Calculated properties

According to r²SCAN+U, InMoO4 [Cmmm] has a Curie transition temperature of 12 K, a molecular-field ordering temperature of 76 K, a Curie–Weiss temperature of 76 K, a width of the magnon spectrum of 100 meV, a spin wave stiffness parameter Dsw of 15 meV Å² and an exchange stiffness constant of 0.08 pJ/m.

At the r²SCAN+rVV10 level, C17H11NO [P-1] shows a C11 of 15.3 GPa, a C12 of 10.9 GPa, a C13 of 8.2 GPa, a C22 of 24.3 GPa, a C23 of 10.3 GPa and a C33 of 27.6 GPa.

According to HSE06 hybrid DFT, MgNiCm2O6 [R-3] has a theoretical Eg^dir of 2.97 eV and a theoretical Eg (with SOC) of 2.24 eV.

At the r²SCAN+rVV10 level, HfPb2S4 [Pbam] shows a me* of 0.77 m_0.

At the r2SCAN meta-GGA level, RuIrZnGa [F-43m] shows a volume-normalised absorption cross-section of a small spherical particle in water over 400–700 nm of 22 μm²/μm³ and a volume-normalised absorption cross-section of a small spherical particle in water over 700–1350 nm of 6.2 μm²/μm³.

According to r²SCAN+rVV10, RhMnCs2S4 [C2/c] has an energy above the ground-state hull of 126 meV/atom, a crystal binding energy relative to isolated atoms of 3.85 eV per atom and a calculated density of 4.13 g cm⁻³.

According to r2SCAN meta-GGA, Pb3Ba5Cl [C2/m] has a D(EF) of 0.11 per eV per atom.

At the HSE06 hybrid DFT level, UY2Cs3S6 [C2/m] shows a theoretical Eg^dir of 0.83 eV.

At the r2SCAN meta-GGA level, cesium tetrafluorooxovanadate(V) [Pnma] shows a bandgap pressure coefficient αP of -2.9 meV/GPa, a theoretical V(dE_g/dV) of 0.06 eV, a theoretical volume deformation potential of the minimum direct band gap of 0.37 eV and a bulk modulus B of 19.5 GPa.

According to r²SCAN+rVV10, Nb6PbCs2Cl18 [R-3] has an energy separation between the two highest valence bands of 0.88 eV.

At the r²SCAN + spin-orbit coupling level, Na2KCsSe2 [P4mm] shows an electronic band gap at the r2SCAN+SOC level of 2.46 eV.

At the r2SCAN meta-GGA level, Sc3Sb [Pmmn] shows a ΔEf of -0.57 eV per atom.

According to r²SCAN + spin-orbit coupling, TlCdO5As [C2/c] has a valence-band spin-splitting energy of 0.00 meV, a linear-in-k valence-band spin-splitting parameter of 0.00 eV Å, an energy separation of the spin-split conduction bands of 0.00 meV and a CB spin-splitting coefficient α of 0.00 eV Å.

At the r2SCAN meta-GGA level, quadruple perovskite V4Cu3NaO12 shows a site-projected magnetic moment of Cu of 0.47 μB, a site-projected magnetic moment of V of -0.50 μB and a site-projected magnetic moment of O of 0.09 μB.

According to r²SCAN+rVV10, C15H14O4S [P-1] has an energy above the ground-state hull of 228 meV/atom, a crystal binding energy relative to isolated atoms of 4.99 eV per atom and a calculated density of 1.51 g cm⁻³.

At the r2SCAN meta-GGA level, TiVMo4 [P4/mmm] shows a volume-normalised absorption cross-section of a small spherical particle in water over 400–700 nm of 10 μm²/μm³ and a volume-normalised absorption cross-section of a small spherical particle in water over 700–1350 nm of 3.5 μm²/μm³.

According to r²SCAN + spin-orbit coupling, SnNaKF6 [P312] has a valence-band spin-splitting energy of 2 meV and an energy separation of the spin-split conduction bands of 0.00 meV.

At the r2SCAN meta-GGA level, Ni2ScLaSi2 [P-3m1] shows an electron occupation of the 5d subshell per lanthanum atom of 2.1, a La 5d-band center vs. EF (occupied states) of -2.23 eV, an electron occupation of the 4f subshell per lanthanum atom of 0.2, a La 4f-band center vs. EF (occupied states) of -1.52 eV, an electron occupation of the 3d subshell per scandium atom of 2.0 and a Sc 3d-band center vs. EF (occupied states) of -2.54 eV.

At the r2SCAN meta-GGA level, Zn2Co2Mn [R-3m] shows an average imaginary part of the interband relative permittivity (800–2500 nm) of 15.

At the r2SCAN meta-GGA level, Sn-119 Moessbauer spectrometry of Sn3AuPd5 [P6_3/mcm] shows an isomer shift (IS) at the Sn site relative to CaSnO3 or SnO2 of 1.58 mm/s, a ΔEQ(Sn) of -0.90 mm/s, a main component Vzz of the EFG tensor at Sn of 10.7 ×10²¹ V/m² and a ηQ(Sn) of 0.24.

At the r2SCAN meta-GGA level, Pt9FeV2 [P4/mmm] shows a ΔEf of -0.45 eV per atom.

At the r2SCAN meta-GGA level, Np2PaNaO8 [C2] shows an effective density of states at the valence band edge at 300 K of 3.9e+20 cm^-3, a spacing between the uppermost valence band and the next one of like spin of 0.23 eV and an energy separation between the spin-up and spin-down valence-band maxima of 0.06 eV.

At the r2SCAN meta-GGA level, Ag3LaSr [Cmcm] shows an electron occupation of the 5d subshell per lanthanum atom of 2.2, a La 5d-band center vs. EF (occupied states) of -1.52 eV, an electron occupation of the 4f subshell per lanthanum atom of 0.1, a La 4f-band center vs. EF (occupied states) of -1.56 eV, an electron occupation of the 4d subshell per silver atom of 9.8 and an Ag 4d-band center vs. EF (occupied states) of -5.04 eV.

According to r²SCAN+U, V3PuO9 [C2/c] has an E_VBM − E_VBM(opposite spin) of 2.52 eV and a CBM offset between the two spin channels of 0.19 eV.

At the r²SCAN shifted to the HSE06 gap level, monoclinic TmO2H (remark: 4f levels left out) shows a direct optical absorption onset E_onset at 1 μm⁻¹ of 6.30 eV, a theoretical optical absorption onset relative to Eg of 0.52 eV, a direct optical absorption onset E_onset at 10 μm⁻¹ of 6.77 eV, a direct optical absorption coefficient α at λ = 589 nm of 0.00 per μm and an ideal solar conversion efficiency of a 0.5 micron thick PV cell without phonon-assisted absorption of 0.0 %.

At the r2SCAN meta-GGA level, Ni9Sc5Si7 [P-6] shows a bare conduction-electron plasma energy Ep of 1.35 eV, a lowest bare plasma energy over all polarisations of 1.21 eV, a lowest plasmon energy of 17.94 eV, a fraction of incident sunlight absorbed by an opaque specimen of 45 %, a visible light transmission (VLT) through a 10 nm film of 25 % and a width of the energy range where the principal components of Re ε differ in sign of 0.00 eV.

According to r²SCAN+rVV10, C14H17BrCl2N2S [P-1] has an average C Bader charge of 0.10 e, an average H Bader charge of 0.12 e, an average N Bader charge of -1.32 e, an average S Bader charge of 0.37 e, an average Br Bader charge of -0.75 e and an average Cl Bader charge of -0.25 e.

In the lab, BaMoO4 (scheelite, I41/a) shows an optical gap of 4.3 eV (powder, solid-state synthesis at 900 C, crystallite size 154 nm, UV-Vis absorption) and an optical gap of 4.5 eV (powder, ball-milled 5 h at 500 rpm, crystallite size 24 nm, UV-Vis absorption). At the HSE06 hybrid DFT level, barium molybdate(VI) [C2/m] shows a theoretical Eg^dir of 5.40 eV and a theoretical Eg (with SOC) of 5.39 eV.

At the r2SCAN meta-GGA level, Ta3La2O8S2 [Pnnm] shows a conduction-band density-of-states effective mass of 7.4 m_0, an effective density of states at the conduction band edge at 300 K of 5e+20 cm^-3, a spacing of the two lowest CBs of 0.00 eV, a mdh* of 17 m_0, an effective density of states at the valence band edge at 300 K of 1.7e+21 cm^-3 and an energy separation between the two highest valence bands of 0.00 eV.

According to r²SCAN+rVV10, CdCsH [Cmcm] has a width of the energy range where the principal components of Re ε differ in sign of 1.63 eV and an average imaginary part of the interband relative permittivity (800–2500 nm) of 0.92.

According to r2SCAN meta-GGA, RuBiTe [P2_1/c] has a C44 of 65.8 GPa, a C55 of 59.2 GPa, a C66 of 81.5 GPa, a C15 of 8.5 GPa, a C25 of -14.9 GPa and a C35 of -14.6 GPa.

At the r2SCAN meta-GGA level, Zn3Pt2Sc3 [P-62m] shows a reflectance at a wavelength of 450 nm of 52 %, a reflectance at a wavelength of 550 nm of 59 %, a reflectance at a wavelength of 633 nm of 55 % and a reflectance at a wavelength of 650 nm of 57 %.